Computed values

an isolated pair of neutral Ga and Sb atoms (lowest electronic state found, relative to the separate atoms) was studied in scalar-relativistic CCSD(T) (remark: not checked against measurements), where its interaction energy (0.8 Å apart) equals 462.5 eV, its interaction energy (0.9 Å apart) equals 281.6 eV, its interaction energy (1 Å apart) equals 171.7 eV, its interaction energy (1.1 Å apart) equals 106.3 eV, its interaction energy (1.2 Å apart) equals 67.09 eV and its interaction energy (1.3 Å apart) equals 42.92 eV.
Within scalar-relativistic Hartree-Fock, an isolated pair of neutral O and F atoms (lowest electronic state found, relative to the separate atoms) (remark: not checked against measurements) is found to have an interaction energy (0.07 Å apart) of 9413.9 eV, an interaction energy (0.1 Å apart) of 5606.8 eV, an interaction energy (0.125 Å apart) of 3929.5 eV, an interaction energy (0.15 Å apart) of 2881.8 eV, an interaction energy (0.2 Å apart) of 1716.7 eV and an interaction energy (0.25 Å apart) of 1128.2 eV.
Within scalar-relativistic Hartree-Fock, a free pair of neutral cesium and bismuth atoms (lowest electronic state found, relative to the separate atoms) (remark: not checked against measurements) is found to have an interaction energy (0.9 Å apart) of 644.0 eV, an interaction energy (1 Å apart) of 416.1 eV and an interaction energy (1.1 Å apart) of 274.5 eV.
an isolated pair of neutral Na and Mg atoms (lowest electronic state found, relative to the separate atoms) was studied in scalar-relativistic LDA (remark: not checked against measurements), where its interaction energy (0.8 Å apart) equals 92.62 eV, its interaction energy (0.9 Å apart) equals 56.31 eV, its interaction energy (1 Å apart) equals 35.24 eV, its interaction energy (1.1 Å apart) equals 22.92 eV, its interaction energy (1.2 Å apart) equals 15.59 eV and its interaction energy (1.3 Å apart) equals 11.10 eV.
Within scalar-relativistic Hartree-Fock, a free pair of neutral cadmium and gold atoms (lowest electronic state found, relative to the separate atoms) (remark: not checked against measurements) is found to have an interaction energy (0.9 Å apart) of 487.8 eV, an interaction energy (1 Å apart) of 312.0 eV, an interaction energy (1.1 Å apart) of 203.5 eV, an interaction energy (1.2 Å apart) of 134.1 eV, an interaction energy (1.3 Å apart) of 89.90 eV and an interaction energy (1.4 Å apart) of 59.92 eV.
Within scalar-relativistic CCSD(T), a free pair of neutral sodium and potassium atoms (lowest electronic state found, relative to the separate atoms) (remark: not checked against measurements) is found to have an interaction energy (0.9 Å apart) of 85.25 eV, an interaction energy (1 Å apart) of 60.86 eV, an interaction energy (1.1 Å apart) of 43.51 eV, an interaction energy (1.2 Å apart) of 30.55 eV, an interaction energy (1.3 Å apart) of 21.11 eV and an interaction energy (1.4 Å apart) of 14.49 eV.
Within scalar-relativistic MP2, a free pair of neutral germanium and yttrium atoms (lowest electronic state found, relative to the separate atoms) (remark: not checked against measurements) is found to have an interaction energy (0.9 Å apart) of 228.4 eV, an interaction energy (1 Å apart) of 148.9 eV, an interaction energy (1.1 Å apart) of 98.36 eV, an interaction energy (1.2 Å apart) of 65.15 eV, an interaction energy (1.3 Å apart) of 42.83 eV and an interaction energy (1.4 Å apart) of 28.00 eV.
Within scalar-relativistic MP2, a free pair of neutral iridium and lead atoms (lowest electronic state found, relative to the separate atoms) (remark: not checked against measurements; lacks spin-orbit coupling, which matters here) is found to have an interaction energy (2 Å apart) of -0.483 eV and an interaction energy (2.2 Å apart) of -2.833 eV.
an isolated pair of neutral Ga and In atoms (lowest electronic state found, relative to the separate atoms) was studied in scalar-relativistic ωB97M-V (remark: not checked against measurements), where its interaction energy (0.7 Å apart) equals 708.4 eV, its interaction energy (0.8 Å apart) equals 437.7 eV, its interaction energy (0.9 Å apart) equals 277.2 eV, its interaction energy (1 Å apart) equals 173.4 eV, its interaction energy (1.1 Å apart) equals 108.2 eV and its interaction energy (1.2 Å apart) equals 68.28 eV.
a free pair of neutral nitrogen and scandium atoms (lowest electronic state found, relative to the separate atoms) was studied in scalar-relativistic LDA (remark: not checked against measurements), where its interaction energy (0.9 Å apart) equals 32.21 eV, its interaction energy (1 Å apart) equals 15.74 eV, its interaction energy (1.1 Å apart) equals 6.396 eV, its interaction energy (1.2 Å apart) equals 0.860 eV, its interaction energy (1.3 Å apart) equals -2.536 eV and its interaction energy (1.4 Å apart) equals -4.567 eV.
a free pair of neutral tellurium and mercury atoms (lowest electronic state found, relative to the separate atoms) was studied in scalar-relativistic LDA (remark: not checked against measurements), where its interaction energy (0.4 Å apart) equals 8882.8 eV, its interaction energy (0.45 Å apart) equals 6216.0 eV, its interaction energy (0.5 Å apart) equals 4506.6 eV, its interaction energy (0.6 Å apart) equals 2531.7 eV, its interaction energy (0.7 Å apart) equals 1466.8 eV and its interaction energy (0.8 Å apart) equals 881.4 eV.
Within scalar-relativistic LDA, a free pair of neutral tungsten and osmium atoms (lowest electronic state found, relative to the separate atoms) (remark: not checked against measurements; lacks spin-orbit coupling, which matters here) is found to have an interaction energy (1.1 Å apart) of 160.2 eV, an interaction energy (1.2 Å apart) of 93.61 eV, an interaction energy (1.3 Å apart) of 52.87 eV, an interaction energy (1.4 Å apart) of 27.72 eV, an interaction energy (1.5 Å apart) of 12.39 eV and an interaction energy (1.6 Å apart) of 3.131 eV.
a free pair of neutral neon and aluminum atoms (lowest electronic state found, relative to the separate atoms) was studied in scalar-relativistic r2SCAN (remark: not checked against measurements), where its interaction energy (1.5 Å apart) equals 3.349 eV, its interaction energy (1.6 Å apart) equals 2.361 eV, its interaction energy (1.8 Å apart) equals 1.267 eV, its interaction energy (2 Å apart) equals 0.717 eV, its interaction energy (2.2 Å apart) equals 0.406 eV and its interaction energy (2.4 Å apart) equals 0.222 eV.
an isolated pair of neutral Kr and Rb atoms (lowest electronic state found, relative to the separate atoms) was studied in scalar-relativistic PBE0 (remark: not checked against measurements), where its interaction energy (3.5 Å apart) equals 0.079 eV and its interaction energy (3.75 Å apart) equals 0.043 eV.
Within scalar-relativistic LDA, a free pair of neutral aluminum and gold atoms (lowest electronic state found, relative to the separate atoms) (remark: not checked against measurements) is found to have an interaction energy (1.2 Å apart) of 46.85 eV, an interaction energy (1.3 Å apart) of 28.60 eV, an interaction energy (1.4 Å apart) of 16.87 eV, an interaction energy (1.5 Å apart) of 9.232 eV, an interaction energy (1.6 Å apart) of 4.204 eV and an interaction energy (1.8 Å apart) of -1.269 eV.
a free pair of neutral lithium and tantalum atoms (lowest electronic state found, relative to the separate atoms) was studied in scalar-relativistic r2SCAN (remark: not checked against measurements; lacks spin-orbit coupling, which matters here), where its interaction energy (1.3 Å apart) equals 8.292 eV, its interaction energy (1.4 Å apart) equals 5.725 eV, its interaction energy (1.5 Å apart) equals 4.104 eV, its interaction energy (1.6 Å apart) equals 2.923 eV, its interaction energy (1.8 Å apart) equals 0.944 eV and its interaction energy (2 Å apart) equals -0.178 eV.
Within scalar-relativistic PBE0, a free pair of neutral magnesium and niobium atoms (lowest electronic state found, relative to the separate atoms) (remark: not checked against measurements) is found to have an interaction energy (0.5 Å apart) of 996.5 eV, an interaction energy (0.6 Å apart) of 552.6 eV, an interaction energy (0.7 Å apart) of 328.3 eV, an interaction energy (0.8 Å apart) of 210.3 eV, an interaction energy (0.9 Å apart) of 142.0 eV and an interaction energy (1 Å apart) of 97.16 eV.
an isolated pair of neutral Zn and Sb atoms (lowest electronic state found, relative to the separate atoms) was studied in scalar-relativistic r2SCAN (remark: not checked against measurements), where its interaction energy (0.3 Å apart) equals 9372.0 eV, its interaction energy (0.35 Å apart) equals 6290.6 eV, its interaction energy (0.4 Å apart) equals 4423.5 eV, its interaction energy (0.45 Å apart) equals 3151.5 eV, its interaction energy (0.5 Å apart) equals 2242.0 eV and its interaction energy (0.6 Å apart) equals 1215.7 eV.
Within scalar-relativistic Hartree-Fock, a free pair of neutral hydrogen and yttrium atoms (lowest electronic state found, relative to the separate atoms) (remark: not checked against measurements) is found to have an interaction energy (0.25 Å apart) of 517.4 eV, an interaction energy (0.3 Å apart) of 357.2 eV, an interaction energy (0.35 Å apart) of 259.5 eV, an interaction energy (0.4 Å apart) of 194.0 eV, an interaction energy (0.45 Å apart) of 147.0 eV and an interaction energy (0.5 Å apart) of 112.1 eV.
Within scalar-relativistic LDA, a free pair of neutral sodium and zinc atoms (lowest electronic state found, relative to the separate atoms) (remark: not checked against measurements) is found to have an interaction energy (1.6 Å apart) of 5.286 eV, an interaction energy (1.8 Å apart) of 2.747 eV, an interaction energy (2 Å apart) of 1.342 eV, an interaction energy (2.2 Å apart) of 0.552 eV, an interaction energy (2.4 Å apart) of 0.119 eV and an interaction energy (2.6 Å apart) of -0.103 eV.
a free pair of neutral lanthanum and tungsten atoms (lowest electronic state found, relative to the separate atoms) was studied in scalar-relativistic ωB97M-V (remark: not checked against measurements; lacks spin-orbit coupling, which matters here), where its interaction energy (1.1 Å apart) equals 193.2 eV, its interaction energy (1.2 Å apart) equals 122.2 eV, its interaction energy (1.3 Å apart) equals 77.06 eV, its interaction energy (1.4 Å apart) equals 47.50 eV, its interaction energy (1.5 Å apart) equals 28.39 eV and its interaction energy (1.6 Å apart) equals 16.12 eV.
Within scalar-relativistic ωB97M-V, a free pair of neutral helium and chlorine atoms (lowest electronic state found, relative to the separate atoms) (remark: not checked against measurements) is found to have an interaction energy (0.25 Å apart) of 579.3 eV, an interaction energy (0.3 Å apart) of 411.7 eV, an interaction energy (0.35 Å apart) of 298.8 eV, an interaction energy (0.4 Å apart) of 218.9 eV, an interaction energy (0.45 Å apart) of 161.3 eV and an interaction energy (0.5 Å apart) of 119.7 eV.
a free pair of neutral calcium and cobalt atoms (lowest electronic state found, relative to the separate atoms) was studied in scalar-relativistic ωB97M-V (remark: not checked against measurements), where its interaction energy (1.8 Å apart) equals 1.445 eV and its interaction energy (2 Å apart) equals 0.791 eV.
a free pair of neutral aluminum and titanium atoms (lowest electronic state found, relative to the separate atoms) was studied in scalar-relativistic Hartree-Fock (remark: not checked against measurements), where its interaction energy (1.6 Å apart) equals 8.366 eV, its interaction energy (1.8 Å apart) equals 4.206 eV, its interaction energy (2 Å apart) equals 1.967 eV and its interaction energy (2.2 Å apart) equals 0.786 eV.